crystal  space group  system  theory  remark  result
gaseous CHBrI  -  name: bromoiodomethyl radical  binary-encounter-Bethe (BEB) theory on G0W0 levels//ωB97X-D3(BJ)  this method missed its lab check  peak total electron-impact ionisation cross-section 12.2 Å²
hydroxylated (0001) surface of α-Al<sub>2</sub>O<sub>3</sub> with a bridging OH density of 15.3 nm⁻²  -  C atom (in a molecule with no bond to the surface; bonded to H, C and 2 Co) of intact adsorbed dicobalt hexacarbonyl tert-butylacetylene, adsorbed at an areal density of 0.73/nm²  r²SCAN ΔSCF on r²SCAN+rVV10 geometries  not checked against measurements  core-level C 1s binding-energy shift (relative to C bonded to H, C and 2 Co in gaseous CCTBA) -1.22 eV; initial-state part of the C 1s shift (relative to C bonded to H, C and 2 Co in gaseous CCTBA) -0.49 eV; final-state (screening) part of the C 1s shift (relative to C bonded to H, C and 2 Co in gaseous CCTBA) -0.73 eV
amorphous gallium zinc oxide with an atomic Ga:Zn ratio of 1:5  -  Zn atom (bonded to 4 O; 3.39 Å from the defect) at an O vacancy (charge +2; the missing O was bonded to 2 Ga and 1 Zn; nearest metals Ga at 2.1 Å, Zn at 2.6 Å, Zn at 3.0 Å, Ga at 3.3 Å and Zn at 3.4 Å)  HSE06 on r²SCAN geometries  such values missed their lab check; a learned potential made the glass; the sign means little, as η is near 1  C_Q(⁶⁷Zn) -18.0 MHz
wurtzite gallium nitride  P6<sub>3</sub>mc, no. 186  Ca–Li defect pair (Ca<sub>Ga</sub>–Li<sub>i</sub>), most stable configuration of each charge state  DD-r²SCAN  not checked against measurements  algebraically smallest eigenvalue of P<sub>ij</sub>, the elastic dipole tensor, in the 0 charge state (positive if the crystal expands) 17.1 eV; intermediate eigenvalue of the elastic dipole tensor in charge state 0 (positive for lattice expansion) 21.3 eV; maximum eigenvalue of the elastic dipole tensor P<sub>ij</sub> for q = 0 (positive = expansive) 22.5 eV
Cu (copper)  Fm-3m, no. 225  decohesion at a (111) layer of tin atoms substituting for copper, 18.09 Sn atoms/nm² (1 per primitive in-plane cell), charge-neutral supercell, cleaved between atomic layers 2.06 Å apart  r²SCAN  -  decohesion stress at 0.25 Å opening without atomic relaxation 6.20 GPa; decohesion stress at 0.45 Å opening without atomic relaxation 7.34 GPa; decohesion stress at 0.49 Å opening without atomic relaxation 7.30 GPa; decohesion stress at 0.65 Å opening without atomic relaxation 7.12 GPa; decohesion stress at 0.9 Å opening without atomic relaxation 6.36 GPa; decohesion stress at 1.4 Å opening without atomic relaxation 4.38 GPa
single Mg atom on freestanding 1T-SnS<sub>2</sub> monolayer with one S vacancy in the top S layer  -  -  RPBE on r²SCAN+rVV10 geometries  the same calculation in r2SCAN+rVV10 missed its lab check; a lower state that displaces an atom of the sheet isn't counted  binding energy at the most stable site, relative to the free atom (positive = bound) 2.33 eV; energy change from an adatom on the pristine sheet to the most stable site -0.59 eV
Au (gold)  Fm-3m, no. 225  suspended (111)-oriented film, 1.19 nm in thickness,, 5 atomic planes, ordered array of 6.8 F adatoms per nm² on the upper surface, at 300 K, current flow in the [10-1] direction  RPBE on rescaled r²SCAN geometries  not checked against measurements  ballistic-limit G/W 10.0 G₀/nm; G<sub>ballistic</sub>/A 0.640 ×10¹⁵ S/m²; conductance per unit cross section relative to bulk in the ballistic limit 0.733; CRTA conductivity divided by the bulk value at identical τ 0.570; ballistic conductance relative to the clean film along the same crystal direction 0.711
N-covered W(110) at a coverage of 3.5 N atoms/nm², starting from the clean surface  -  in-plane supercell area: 0.85 nm2  r²SCAN+rVV10  -  pre-modification mean Bader charge of surface W that becomes bonded to 1 added N -0.07 e; Q<sub>Bader</sub> (mean, after modification) of surface W bonded to 1 added N 0.36 e; starting mean length of the surviving W–W back bonds at surface W to which 1 added N will be bonded 2.717 Å; mean interatomic distance along intact W–W back bonds in the modified surface, for surface W binding 1 added N 2.736 Å
MgCp2 adsorbed on bare hexagonal La2O3(0001)  -  molecular adsorption, coverage 0.83 nm⁻²  HSE06-D3//r²SCAN+rVV10  not checked against measurements; partly dissociated, with a bond stretched by over 18%  ΔE<sub>ads</sub> (negative means binding) -1.67 eV
pristine bixbyite-type In<sub>2</sub>O<sub>3</sub>(111)  -  surface O atom (bonded to 2 In, and to Si of the adsorbate; 0.2 Å above the adsorbate-free surface's top heavy atom) beside reacted SiHCl3 (split into Cl2HSi (on O) and Cl (on In)), adsorbed at an areal density of 0.56/nm²  r²SCAN+rVV10  other products may be lower  shortest O–In bond length 2.34 Å; longest O-In bond distance 2.35 Å; surface–adsorbate O–Si bond length 1.61 Å
monoclinic Hf<sub>0.5</sub>Zr<sub>0.5</sub>O<sub>2</sub> (P21/c) alloyed with Sr and W at 6.25% and 6.25% of the metal sites, respectively  -  stress-free, Hf<sub>14</sub>Zr<sub>14</sub>Sr<sub>2</sub>W<sub>2</sub>O<sub>64</sub> SQS supercell, one configuration  HSE06 on r²SCAN+rVV10 geometries  not checked against measurements  calculated band-gap energy (counting any defect levels) 3.88 eV
Si-H bond cleavage of cluster SiH<sub>2</sub>(CH<sub>3</sub>)-H (H-rich SiC or SiCO model) by OH⁻(aq)  -  explicit solvation by 3 further H2O, 1 mol dm⁻³ etchant, associative mechanism as an alternative to the lowest route found  DLPNO-CCSD(T)/CBS//B3LYP-D4 plus ωB97M-V/SMD solvation  this method missed its lab check  free energy of activation ΔG<sub>act</sub> (25 °C, max. rise from reactants or any prior minimum) 89.8 kJ mol⁻¹
O dangling bond (backed by one Ge) with added H near the interface of GeO2 on Ge(001)  -  within non-crystalline GeO<sub>2</sub>, 5.0 Å from interface no. 2  HISS  one site in one model; a lower structure may be missing; not checked against measurements  passivation reaction energy ΔE<sub>r</sub> (products minus reactants, H<sub>2</sub> molecules as the atom reservoir, E<sub>F</sub> at mid-gap of Ge) -2.94 eV
4H-silicon carbide  P6<sub>3</sub>mc, no. 186  P–vacancy defect pair (P<sub>C</sub>–Va<sub>C</sub>), C_h–C_k site pair, M(q = +1) = 0 μ_B, M(q = 0) = 1 μ_B  DD-r²SCAN  one charge is never the lowest (negative U); from an extrapolated curve; such barriers missed their lab check, and real ones can be far lower  classical barrier for electron capture at charge state +1 (configuration-coordinate diagram) 0.21 eV
transition state of the gas-phase ligand exchange SiH2(CH3)(N(CH3)2) + AlH3 → SiH3N(CH3)2 + AlH2(CH3)  -  reaction path with 2S+1 = 1  ωB97X-D3(BJ)  -  absolute frequency of the imaginary mode 185 cm-1; r_Si–Al (extra reactant–reactant bond) 2.61 Å; Mayer bond order of the additional Si–Al bond between the two reactants 0.29; Hirshfeld group charge Q of the atoms originating from the first reactant 0.06 e
amorphous InGaZnO<sub>4</sub> with an amorphous SiO<sub>2</sub> overlayer (model #2)  -  O atom (bonded to 2 Ga at 1.83 to 1.85 Å and 1 Zn at 2.11 Å; 2.6 Å from the defect's centre; 3.2 Å into the amorphous InGaZnO4 from the interface) at an O vacancy with 2 N in place of 2 O beside it (charge +6; 4.0 Å into the amorphous InGaZnO4 from the interface) in a stack  HSE  one small model of the interface; includes a wider rearrangement of the stack; an unsure alignment; atoms move off their sites; the defect has rebonded away from its first site  oxygen partial atomic charge (IAO scheme, ground state) -0.89 e